Calculated properties

Within PBE0-D3(BJ)//ωB97X-D3(BJ), electron-impact ion-pair formation from gas-phase S(OH)₂ yielding S(OH)⁺ and OH⁻ (remark: not checked against measurements) is found to have a 0 K thermochemical threshold energy of 10.86 eV.

the gas-phase dissociative ionization e⁻ + NiCp(OH) → Ni(OH)⁺ + Cp + 2 e⁻ was studied in B2GP-PLYP-D3(BJ)//ωB97X-D3(BJ) (remark: not checked against measurements), where its 0 K thermochemical threshold energy equals 11.89 eV.

Within B2GP-PLYP-D3(BJ)//ωB97X-D3(BJ), the gas-phase dissociative ionization e⁻ + SiF3(OiPr) → SiF3 + OiPr⁺ (rearranged) + 2 e⁻ (remark: not checked against measurements) is found to have a 0 K thermochemical threshold energy of 11.07 eV.

the loss of Cl⁻ from RhH₂Cl on gas-phase electron attachment to leave neutral RhH₂ was studied in B2GP-PLYP-D3(BJ)//ωB97X-D3(BJ) (remark: not checked against measurements; a species has a lower, rearranged form), where its 0 K thermochemical threshold energy equals -0.36 eV.

the gas-phase ion-pair formation e⁻ + HfCpF2 → HfF2⁺ + Cp⁻ + e⁻ was studied in ωB97M-V//ωB97X-D3(BJ) (remark: not checked against measurements), where its 0 K thermochemical threshold energy equals 10.24 eV.

the gas-phase ion-pair formation e⁻ + Mo(NtBu)2Me2 → Mo(NtBu)2Me⁺ + CH3⁻ + e⁻ was studied in PBE0-D3(BJ)//ωB97X-D3(BJ) (remark: not checked against measurements), where its 0 K thermochemical threshold energy equals 9.41 eV.

Within B2GP-PLYP-D3(BJ)//ωB97X-D3(BJ), the gas-phase ion-pair formation e⁻ + ZnH(NEt2) → Zn(NEt2)⁺ + H⁻ + e⁻ (remark: not checked against measurements) is found to have a 0 K thermochemical threshold energy of 10.02 eV.

Within B2GP-PLYP-D3(BJ)//ωB97X-D3(BJ), the electron-induced dipolar dissociation of gaseous AlHI₂ into I⁻ and AlHI⁺ (remark: not checked against measurements) is found to have a 0 K thermochemical threshold energy of 7.62 eV.

the gas-phase dissociative electron attachment e⁻ + GeH2(NMe3) → GeH2⁻ + NMe3 was studied in PBE0-D3(BJ)//ωB97X-D3(BJ) (remark: not checked against measurements), where its 0 K thermochemical threshold energy equals 0.05 eV.

Within B2GP-PLYP-D3(BJ)//ωB97X-D3(BJ), the electron-induced dipolar dissociation of gaseous BHCl₂ into Cl⁻ and BHCl⁺ (remark: not checked against measurements) is found to have a 0 K thermochemical threshold energy of 9.16 eV.

Within CCSD(T)//ωB97X-D3(BJ), gas-phase dissociative attachment (e + Ba(OH)₂ → OH + Ba(OH)⁻) (remark: not checked against measurements) is found to have a 0 K thermochemical threshold energy of 3.77 eV.

the gas-phase ion-pair formation e⁻ + MoCl4(NEtMe) → MoCl4⁻ + NEtMe⁺ (rearranged) + e⁻ was studied in PBE0-D3(BJ)//ωB97X-D3(BJ) (remark: not checked against measurements), where its 0 K thermochemical threshold energy equals 4.34 eV.

Within B2GP-PLYP-D3(BJ)//ωB97X-D3(BJ), the gas-phase ion-pair formation e⁻ + WCp2 → WCp⁺ + Cp⁻ + e⁻ (remark: not checked against measurements; a ground state's spin is unsure) is found to have a 0 K thermochemical threshold energy of 10.57 eV.

Within B2GP-PLYP-D3(BJ)//ωB97X-D3(BJ), the gas-phase ion-pair formation e⁻ + IrCp(C2Me2)(CO) → IrCp(C2Me2)⁻ + CO⁺ + e⁻ (C2Me2: 2-butyne) (remark: not checked against measurements) is found to have a 0 K thermochemical threshold energy of 15.36 eV.

Within r2SCAN-D4//ωB97X-D3(BJ), the gas-phase ion-pair formation e⁻ + SiMe(NEt2) → Si(NEt2)⁺ + CH3⁻ + e⁻ (remark: not checked against measurements) is found to have a 0 K thermochemical threshold energy of 9.13 eV.

the gas-phase dissociative ionization e⁻ + FeI(CO) → FeI + CO⁺ + 2 e⁻ was studied in ωB97M-V//ωB97X-D3(BJ) (remark: not checked against measurements; a ground state's spin is unsure), where its 0 K thermochemical threshold energy equals 15.91 eV.

Within r2SCAN-D4//ωB97X-D3(BJ), TiCl₃⁺ formation from gas-phase TiCl₃I (e⁻ + TiCl₃I → TiCl₃⁺ + I + 2e⁻) (remark: not checked against measurements) is found to have a 0 K thermochemical threshold energy of 11.36 eV.

Within B2GP-PLYP-D3(BJ)//ωB97X-D3(BJ), the gas-phase dissociative ionization e⁻ + CHFBrI → CFBrI⁺ + H + 2 e⁻ (remark: this method's mean absolute error is over its lab check's limit) is found to have a 0 K thermochemical threshold energy of 11.73 eV.

IrH⁻ formation by electron attachment to gas-phase IrH₂ with loss of a neutral hydrogen atom was studied in r2SCAN-D4//ωB97X-D3(BJ) (remark: not checked against measurements), where its 0 K thermochemical threshold energy equals 1.82 eV.

the gas-phase dissociative ionization e⁻ + InMe3(py) → InMe3 + pyridine⁺ + 2 e⁻ (py: pyridine) was studied in r2SCAN-D4//ωB97X-D3(BJ) (remark: not checked against measurements), where its 0 K thermochemical threshold energy equals 9.57 eV.

the gas-phase dissociative electron attachment e⁻ + iPrCpH → C5H5⁻ (SMILES [C]1=CC=CC1) + iPr (parent molecule: 1-isopropylcyclopentadiene) was studied in CCSD(T)//ωB97X-D3(BJ) (remark: not checked against measurements), where its 0 K thermochemical threshold energy equals 3.24 eV.

Within ωB97M-V//ωB97X-D3(BJ), the gas-phase ion-pair formation e⁻ + ZrCp(NH2) → Zr(NH2)⁺ + Cp⁻ + e⁻ (remark: not checked against measurements) is found to have a 0 K thermochemical threshold energy of 8.73 eV.

Within r2SCAN-D4//ωB97X-D3(BJ), the ionizing collision of an electron with a free CClBr molecule producing CCl + Br⁺ + 2e is found to have a 0 K thermochemical threshold energy of 14.52 eV.

Within CCSD(T)//ωB97X-D3(BJ), the loss of O⁻ from OsOCl₃ on gas-phase electron attachment to leave neutral OsCl₃ (remark: not checked against measurements; some of this molecule's thresholds have a large triples correction) is found to have a 0 K thermochemical threshold energy of 3.76 eV.

the gas-phase dissociative ionization e⁻ + HfCpMe2 → HfMe2 + Cp⁺ + 2 e⁻ was studied in r2SCAN-D4//ωB97X-D3(BJ) (remark: not checked against measurements; the spin-orbit correction may lower a closed shell slightly too much), where its 0 K thermochemical threshold energy equals 12.61 eV.

Within B2GP-PLYP-D3(BJ)//ωB97X-D3(BJ), AlCl⁺ formation from gas-phase AlOCl (e⁻ + AlOCl → AlCl⁺ + O + 2e⁻) (remark: not checked against measurements) is found to have a 0 K thermochemical threshold energy of 13.51 eV.

the gas-phase dissociative ionization e⁻ + Mg(vinyl)2 → Mg(vinyl) + C2H3⁺ + 2 e⁻ was studied in PBE0-D3(BJ)//ωB97X-D3(BJ) (remark: not checked against measurements), where its 0 K thermochemical threshold energy equals 11.58 eV.

Within B2GP-PLYP-D3(BJ)//ωB97X-D3(BJ), gas-phase AsH₃⁺ formation via e⁻ + TaCl₅(AsH₃) → TaCl₅ + AsH₃⁺ + 2e⁻ (remark: not checked against measurements) is found to have a 0 K thermochemical threshold energy of 10.31 eV.

the gas-phase dissociative electron attachment e⁻ + CoCp(OH2) → Co(OH2)⁻ (as loosely held pieces) + Cp was studied in ωB97M-V//ωB97X-D3(BJ) (remark: not checked against measurements), where its 0 K thermochemical threshold energy equals 2.48 eV.

Within B2GP-PLYP-D3(BJ)//ωB97X-D3(BJ), the gas-phase dissociative electron attachment e⁻ + HfBr(NMe2) → Hf(NMe2) + Br⁻ (remark: not checked against measurements; the spin-orbit correction may lower a closed shell slightly too much) is found to have a 0 K thermochemical threshold energy of 1.41 eV.

the loss of Cl⁻ from FeCl₂(CO)₂ on gas-phase electron attachment to leave neutral FeCl(CO)₂ was studied in r2SCAN-D4//ωB97X-D3(BJ) (remark: not checked against measurements; a ground state's spin is unsure), where its 0 K thermochemical threshold energy equals -0.47 eV.

Within r2SCAN-D4//ωB97X-D3(BJ), gas-phase CO⁺ formation via e⁻ + Mn(OH)(CO)₃ → Mn(OH)(CO)₂ + CO⁺ + 2e⁻ (remark: not checked against measurements; a ground state's spin is unsure) is found to have a 0 K thermochemical threshold energy of 15.89 eV.